First-principles data

orthorhombic Rb2S3(010) on top of monoclinic AlGa3N4(010) [wurtzite (11-20)]
functional: r²SCAN+rVV10 with HSE06 band edges
band offset VBM(film) − VBM(substrate): 1.20 eV
band offset CBM(film) − CBM(substrate): -0.137 eV

Ni(001)/MoN(10−10) (δ-MoN type) interface
functional: r²SCAN+rVV10
reversible work per unit area to separate the interface into two free surfaces: 3.33 J m-2
work of adhesion (lesser of the work of separation and twice the metal surface energy): 3.33 J m-2
equilibrium contact angle: 81.8 degrees
vertical distance across the interface: 1.56 Å

cubic Ag2O(100) with a 1T-PtTe2(0001) overlayer
functional: r²SCAN+rVV10 with HSE06 band edges
remark: this method failed a lab check: a barrier's change between two metals on one substrate
barrier height Φ_Bn: 0.322 eV
barrier height Φ_Bp: 0.708 eV

film of hexagonal Zr(10-10) on tetragonal CsN3(101)
functional: r²SCAN+rVV10
remark: this method failed a lab check: work of separation
work per unit area to separate the interface into two free surfaces: 2.41 J m-2

Fm-3m KCl(100) on I41/amd YPO4(110), fit 2
functional: r²SCAN+rVV10 with HSE06 band edges
band offset VBM(film) − VBM(substrate): 0.249 eV
band offset CBM(film) − CBM(substrate): -1.03 eV

AlAs/In0.4375Al0.5625P, (001) orientation, at the in-plane lattice constant of AlAs0.875P0.125
functional: HSE06+SOC
band offset CBM(second layer) − CBM(first layer): -0.0364 eV
band offset VBM(first layer) − VBM(second layer): 0.265 eV
computed energy gap of the first layer: 1.95 eV
computed energy gap of the second layer: 2.18 eV

P-3m1 Ni2In3(0001) on R-3m Y2C(0001)
functional: r²SCAN+rVV10
work per unit area to separate the interface into two free surfaces: 2.40 J m-2
shortest film–substrate distance: 3.00 Å
contact potential difference V_CPD: 0.0990 eV

corundum-type Mg4Nb2O9(0001) with a hexagonal Re(10-11) overlayer
functional: r²SCAN+rVV10 with HSE06 band edges
remark: this method failed a lab check: a barrier's change between two metals on one substrate
barrier height Φ_Bn: 1.11 eV
barrier height Φ_Bp: 4.14 eV